crystal	system	method	remark	result
amorphous Ga-Zn oxide (Ga:Zn = 5:1)	Ga atom (bonded to 4 O; 3.19 Å from the defect) at an O vacancy holding two H (charge +2; as one H on metal and a hydroxyl; the missing O was bonded to 3 Ga; nearest metals Ga at 1.8 Å, Ga at 2.0 Å, Ga at 2.2 Å, Ga at 3.1 Å and Zn at 3.6 Å)	DFT (r2SCAN)	such values missed their lab check; a learned potential made the glass; the sign means little, as η is near 1	quadrupole interaction constant C_Q of the ⁷¹Ga nucleus 17.9 MHz; η$_Q$ 1
In-Ga-O in the amorphous phase (In:Ga at. ratio 1:5)	Ga atom (bonded to 4 O; 3.85 Å from the defect) at an O vacancy holding two H (charge 0; as two H on metals; the missing O was bonded to 3 Ga; nearest metals Ga at 2.0 Å, Ga at 2.1 Å, Ga at 2.5 Å, Ga at 3.4 Å and In at 3.5 Å)	LAK on r2SCAN geometries	such values missed their lab check; a learned potential made the glass; the sign means little, as η is near 1	quadrupole interaction constant C_Q of the ⁷¹Ga nucleus -13.7 MHz
amorphous In-Ga-Zn oxide (In:Ga:Zn = 1:4:1)	Ga atom (bonded to 4 O; 2.78 Å from the defect) at an O vacancy holding two H (charge 0; as two H on metals; the missing O was bonded to 1 In, 1 Ga and 1 Zn; nearest metals Zn at 2.1 Å, Ga at 2.2 Å, In at 2.6 Å, Ga at 2.8 Å and Zn at 3.1 Å)	DFT (r2SCAN)	such values missed their lab check; a learned potential made the glass; the sign means little, as η is near 1	quadrupole interaction constant C_Q of the ⁷¹Ga nucleus 13.0 MHz; η$_Q$ 0.90
amorphous In-Ga-Zn oxide (In:Ga:Zn = 2:3:1)	Ga atom (bonded to 6 O; to 5 O without the defect; 2.05 Å from the defect) at an O vacancy (charge +2; the missing O was bonded to 1 In, 2 Ga and 1 Zn; nearest metals In at 2.0 Å, Ga at 2.0 Å, Zn at 2.2 Å, Ga at 2.4 Å and Ga at 3.4 Å)	DFT (r2SCAN)	such values missed their lab check; a learned potential made the glass; includes a lasting rearrangement of the glass	quadrupole interaction constant C_Q of the ⁷¹Ga nucleus 10.6 MHz; η$_Q$ 0.47